Simulation summary

- the reaction CH2NH2* → CHNH2* + H* on Si-terminated IrSi(011) (axes b < a < c): harmonic transition-state theory on rev-vdW-DF2 (remark: this method missed its lab check on barriers) log10 of the forward rate constant in s⁻¹ at 200 °C 6.9, log10 of the forward rate constant in s⁻¹ at 300 °C 8.1, log10 of the forward rate constant in s⁻¹ at 400 °C 8.9, log10 of the site-normalized backward rate constant in s⁻¹ at unit coverages, 300 °C 9.5
- reaction Ru(CH2CHCHCH2)(PhEt)* + O* → Ru(CH2CHCHCH2)* + cyclo[C(CH2CH3)CH(O)CHCHCHCH]* on Ru(10-15), PhEt: ethylbenzene: harmonic transition-state theory on RPBE//rev-vdW-DF2 (remark: the path may rise further; a much lower path may exist; only an estimate, as no saddle converged) base-10 logarithm of the per-site forward rate constant in s⁻¹ at 200 °C and unit coverages -28.3, base-10 logarithm of the per-site forward rate constant in s⁻¹ at 300 °C and unit coverages -21.7, base-10 logarithm of the per-site forward rate constant in s⁻¹ at 400 °C and unit coverages -17.0, log10 of the site-normalized backward rate constant in s⁻¹ at unit coverages, 300 °C -18.2
- CH3CH* → CH2CH* + H* on Al/Sc-terminated Al3Sc(111): harmonic transition-state theory on optB88-vdW//rev-vdW-DF2 (remark: the same calculation in rev-vdW-DF2 missed its lab check on barriers) log10 of the forward rate constant in s⁻¹ at 200 °C 3.0, log10 of the forward rate constant in s⁻¹ at 300 °C 4.7, log10 of the forward rate constant in s⁻¹ at 400 °C 6.0, log10 of the site-normalized backward rate constant in s⁻¹ at unit coverages, 300 °C 8.1
- AlFI* → AlI* + F* on Al/Co-terminated CoAl(110): harmonic transition-state theory on optB88-vdW//rev-vdW-DF2 (remark: the same calculation in rev-vdW-DF2 missed its lab check on barriers; a bond is so stretched that an adsorbate may be little more than its pieces) log10 of the forward rate constant in s⁻¹ at 200 °C -1.7, log10 of the forward rate constant in s⁻¹ at 300 °C 0.8, log10 of the forward rate constant in s⁻¹ at 400 °C 2.6
- the reaction Mo(OH)Cl4* → MoOCl4* + H* on Mo/Si-terminated tetragonal MoSi2(110): harmonic transition-state theory on optB88-vdW//rev-vdW-DF2 (remark: the same calculation in rev-vdW-DF2 missed its lab check on barriers) log10 of the forward rate constant in s⁻¹ at 200 °C -0.3, log10 of the forward rate constant in s⁻¹ at 300 °C 2.0, log10 of the forward rate constant in s⁻¹ at 400 °C 3.6, log10 of the site-normalized backward rate constant in s⁻¹ at unit coverages, 300 °C 1.1
- the reaction Ir(Me-amd)(CO)2* → Ir(CO)2* + Me-amd* on Al/Ir-terminated IrAl(110), Me-amd: N,N'-dimethylacetamidinate: harmonic transition-state theory on rev-vdW-DF2 (remark: this method missed its lab check on barriers) log10 of the forward rate constant in s⁻¹ at 200 °C 10.6, log10 of the forward rate constant in s⁻¹ at 300 °C 10.9, log10 of the forward rate constant in s⁻¹ at 400 °C 11.2, log10 of the site-normalized backward rate constant in s⁻¹ at unit coverages, 300 °C 6.5, base-10 logarithm of the reactive sticking coefficient at 300 °C 0.0
- reaction Ti(CH3)* + H* → Ti* + CH4* on Si-terminated C54-TiSi2(111): harmonic transition-state theory on RPBE//rev-vdW-DF2 (remark: the saddle is only one stage's, and another may be higher; DFT didn't follow the whole path) base-10 logarithm of the per-site forward rate constant in s⁻¹ at 200 °C and unit coverages 8.0, base-10 logarithm of the per-site forward rate constant in s⁻¹ at 300 °C and unit coverages 8.7, base-10 logarithm of the per-site forward rate constant in s⁻¹ at 400 °C and unit coverages 9.2, log10 of the site-normalized backward rate constant in s⁻¹ at unit coverages, 300 °C 6.3
- CH3O(ads) → HCHO(ads) + H(ads) on Si-terminated TaSi2(10-12): harmonic transition-state theory on optB88-vdW//rev-vdW-DF2 (remark: the same calculation in rev-vdW-DF2 missed its lab check on barriers) log10 of the forward rate constant in s⁻¹ at 200 °C -3.0, log10 of the forward rate constant in s⁻¹ at 300 °C -0.3, log10 of the forward rate constant in s⁻¹ at 400 °C 1.6
- F loss from TaNF4* to give TaNF3* and F* on the N-terminated (10-11) facet of epsilon-TaN: harmonic transition-state theory on RPBE//rev-vdW-DF2 log10 of the forward rate constant in s⁻¹ at 200 °C 10.1, log10 of the forward rate constant in s⁻¹ at 300 °C 10.6, log10 of the forward rate constant in s⁻¹ at 400 °C 10.9, log10 of the site-normalized backward rate constant in s⁻¹ at unit coverages, 300 °C 1.9
- reaction Al(C2H5)2(Cp)* → Al(C2H5)2* + (Cp)* on Al/Ni-terminated NiAl(110): harmonic transition-state theory on RPBE//rev-vdW-DF2 (remark: no saddle was found on the path; the reactant is unbound in this method, so this means little) log10 of the forward rate constant in s⁻¹ at 200 °C 12.5, log10 of the forward rate constant in s⁻¹ at 300 °C 12.8, log10 of the forward rate constant in s⁻¹ at 400 °C 12.9
- *SiBr3Cl → *SiBr3 + *Cl on t-WSi2(112) (tetragonal phase, Si-terminated): harmonic transition-state theory on RPBE//rev-vdW-DF2 (remark: the reactant is unbound in this method, so this means little) log10 of the forward rate constant in s⁻¹ at 200 °C 5.9, log10 of the forward rate constant in s⁻¹ at 300 °C 7.2, log10 of the forward rate constant in s⁻¹ at 400 °C 8.2
- reaction Ir(EtCp)(chd)* → Ir(cyclo[CH2CHCHCHCHCH])(EtCp)* + H* on Ir(211), chd: 1,3-cyclohexadiene: harmonic transition-state theory on RPBE//rev-vdW-DF2 (remark: DFT didn't follow the whole path) log10 of the forward rate constant in s⁻¹ at 200 °C 11.5, log10 of the forward rate constant in s⁻¹ at 300 °C 11.7, log10 of the forward rate constant in s⁻¹ at 400 °C 11.8, log10 of the site-normalized backward rate constant in s⁻¹ at unit coverages, 300 °C 0.3, base-10 logarithm of the reactive sticking coefficient at 300 °C 0.0
- elementary step Al(CH3)2F* + * → Al(CH3)F* + CH3* on Mo(321): harmonic transition-state theory on RPBE//rev-vdW-DF2 log10 of the forward rate constant in s⁻¹ at 200 °C 13.0, log10 of the forward rate constant in s⁻¹ at 300 °C 13.1, log10 of the forward rate constant in s⁻¹ at 400 °C 13.1, log10 of the site-normalized backward rate constant in s⁻¹ at unit coverages, 300 °C 5.1, base-10 logarithm of the reactive sticking coefficient at 300 °C 0.0
- CH2CNHC(a) → CH2CNC(a) + H(a) on the Ni(111) facet: harmonic transition-state theory on r2SCAN+rVV10//rev-vdW-DF2 (remark: the same calculation in rev-vdW-DF2 missed its lab check on barriers) log10 of the forward rate constant in s⁻¹ at 200 °C 1.9, log10 of the forward rate constant in s⁻¹ at 300 °C 3.9, log10 of the forward rate constant in s⁻¹ at 400 °C 5.3, log10 of the site-normalized backward rate constant in s⁻¹ at unit coverages, 300 °C 1.6
- reaction Rh(hfac)(CO)2* → Rh(hfac)(CO)* + CO* on Rh(111), hfac: hexafluoroacetylacetonate: harmonic transition-state theory on rev-vdW-DF2 (remark: this method missed its lab check on barriers) log10 of the forward rate constant in s⁻¹ at 200 °C 9.3, log10 of the forward rate constant in s⁻¹ at 300 °C 10.0, log10 of the forward rate constant in s⁻¹ at 400 °C 10.6, log10 of the site-normalized backward rate constant in s⁻¹ at unit coverages, 300 °C 10.4, base-10 logarithm of the reactive sticking coefficient at 300 °C 0.0
- reaction Ti(CH3NCH2)(N(CH3)2)* → Ti(N(CH3)2)* + CH3NCH2* on N/Ti-terminated TiN(100): harmonic transition-state theory on optB88-vdW//rev-vdW-DF2 (remark: the same calculation in rev-vdW-DF2 missed its lab check on barriers) log10 of the forward rate constant in s⁻¹ at 200 °C -8.2, log10 of the forward rate constant in s⁻¹ at 300 °C -4.3, log10 of the forward rate constant in s⁻¹ at 400 °C -1.6, log10 of the site-normalized backward rate constant in s⁻¹ at unit coverages, 300 °C 12.9
- cleavage of SiF3N(CH3)2* into N(CH3)2* and SiF3* on PtSi(011) terminated by Si (axis convention b < a < c): harmonic transition-state theory on optB88-vdW//rev-vdW-DF2 (remark: the same calculation in rev-vdW-DF2 missed its lab check on barriers) log10 of the forward rate constant in s⁻¹ at 200 °C 8.7, log10 of the forward rate constant in s⁻¹ at 300 °C 9.3, log10 of the forward rate constant in s⁻¹ at 400 °C 9.7, log10 of the site-normalized backward rate constant in s⁻¹ at unit coverages, 300 °C 0.2, base-10 logarithm of the reactive sticking coefficient at 300 °C -1.8
- the reaction Rh(CH3C(O)CC(CH3)O)(acac)2* → Rh(acac)2* + CH3C(O)CC(CH3)O* on Al/Rh-terminated RhAl(110), acac: acetylacetonate: harmonic transition-state theory on optB88-vdW//rev-vdW-DF2 (remark: the same calculation in rev-vdW-DF2 missed its lab check on barriers; the surface itself rearranges; close to its periodic image, so may depend on the cell's size; the barrier may be too low, as DFT didn't follow the whole path; the barrier may be far too high, as the path may not begin at the reactant's lowest pose; the saddle is mainly another motion than the bond's breaking) log10 of the forward rate constant in s⁻¹ at 200 °C 4.6, log10 of the forward rate constant in s⁻¹ at 300 °C 6.8, log10 of the forward rate constant in s⁻¹ at 400 °C 8.3
- Al(CH3)I2(ads) → AlI2(ads) + CH3(ads) on γ-TiAl(110) with Al termination: harmonic transition-state theory on optB88-vdW//rev-vdW-DF2 (remark: the same calculation in rev-vdW-DF2 missed its lab check on barriers) log10 of the forward rate constant in s⁻¹ at 200 °C 9.0, log10 of the forward rate constant in s⁻¹ at 300 °C 9.6, log10 of the forward rate constant in s⁻¹ at 400 °C 9.9, log10 of the site-normalized backward rate constant in s⁻¹ at unit coverages, 300 °C 10.6, base-10 logarithm of the reactive sticking coefficient at 300 °C 0.0
- opening of the adsorbed cyclo[CCCHCHCHCH] ring into CCHCHCHCHC* on Si-terminated Mo3Si(110): harmonic transition-state theory on RPBE//rev-vdW-DF2 log10 of the forward rate constant in s⁻¹ at 200 °C -2.3, log10 of the forward rate constant in s⁻¹ at 300 °C 0.5, log10 of the forward rate constant in s⁻¹ at 400 °C 2.4, base-10 logarithm of the reverse reaction rate constant in s⁻¹ at 300 °C 8.9
- SiCl(CH3)2(a) → Si(CH3)2(a) + Cl(a) on the W(110) facet: harmonic transition-state theory on r2SCAN+rVV10//rev-vdW-DF2 (remark: the same calculation in rev-vdW-DF2 missed its lab check on barriers) log10 of the forward rate constant in s⁻¹ at 200 °C 12.2, log10 of the forward rate constant in s⁻¹ at 300 °C 12.2, log10 of the forward rate constant in s⁻¹ at 400 °C 12.3, log10 of the site-normalized backward rate constant in s⁻¹ at unit coverages, 300 °C 4.5
- the reaction (Cp)* → CHCHCHCHCH* on Si-terminated MnP-type RhSi(011) (axes b < a < c): harmonic transition-state theory on rev-vdW-DF2 (remark: this method missed its lab check on barriers) log10 of the forward rate constant in s⁻¹ at 200 °C -6.0, log10 of the forward rate constant in s⁻¹ at 300 °C -2.7, log10 of the forward rate constant in s⁻¹ at 400 °C -0.4, base-10 logarithm of the reverse reaction rate constant in s⁻¹ at 300 °C 2.2
- reaction Co(Cp)* + O* → Co(cyclo[CCHCHCHCH])* + OH* on Co(0001): harmonic transition-state theory on r2SCAN+rVV10//rev-vdW-DF2 (remark: the same calculation in rev-vdW-DF2 missed its lab check on barriers) base-10 logarithm of the per-site forward rate constant in s⁻¹ at 200 °C and unit coverages 3.3, base-10 logarithm of the per-site forward rate constant in s⁻¹ at 300 °C and unit coverages 4.9, base-10 logarithm of the per-site forward rate constant in s⁻¹ at 400 °C and unit coverages 6.1, log10 of the site-normalized backward rate constant in s⁻¹ at unit coverages, 300 °C 7.2
- the reaction Cu(C2H5)* → Cu* + C2H5* on Cu(111): harmonic transition-state theory on RPBE//rev-vdW-DF2 log10 of the forward rate constant in s⁻¹ at 200 °C 4.0, log10 of the forward rate constant in s⁻¹ at 300 °C 5.4, log10 of the forward rate constant in s⁻¹ at 400 °C 6.4, log10 of the site-normalized backward rate constant in s⁻¹ at unit coverages, 300 °C 11.1
- dissociation of adsorbed Mo(NH)I into adsorbed MoNI and H on Mo/N-terminated β-Mo2N(001): harmonic transition-state theory on RPBE//rev-vdW-DF2 (remark: the program warned about an electronic state) log10 of the forward rate constant in s⁻¹ at 200 °C 3.3, log10 of the forward rate constant in s⁻¹ at 300 °C 5.0, log10 of the forward rate constant in s⁻¹ at 400 °C 6.2, log10 of the site-normalized backward rate constant in s⁻¹ at unit coverages, 300 °C 3.4
- CoH(PF3)3* dissociation to CoH(PF3)2* + PF3* on CoSi2(111)-Si: harmonic transition-state theory on rev-vdW-DF2 (remark: this method missed its lab check on barriers) log10 of the forward rate constant in s⁻¹ at 200 °C 5.2, log10 of the forward rate constant in s⁻¹ at 300 °C 6.7, log10 of the forward rate constant in s⁻¹ at 400 °C 7.8, log10 of the site-normalized backward rate constant in s⁻¹ at unit coverages, 300 °C -1.7
- reaction Cu(hfac)2* → Cu(CF3C(O)CC(CF3)O)(hfac)* + H* on Al-terminated θ-CuAl2(001) precovered with 2.7 CH3 per nm², 1.83 nm² cell, hfac: hexafluoroacetylacetonate: harmonic transition-state theory on rev-vdW-DF2 (remark: this method missed its lab check on clean surfaces' barriers; the surface itself rearranges; it may split as it lands; the barrier may be too high, as the path starts above the reactants' lowest state; may be too fast, as any rise to the separated fragments isn't counted) log10 of the forward rate constant in s⁻¹ at 200 °C -12.4, log10 of the forward rate constant in s⁻¹ at 300 °C -7.9, log10 of the forward rate constant in s⁻¹ at 400 °C -4.8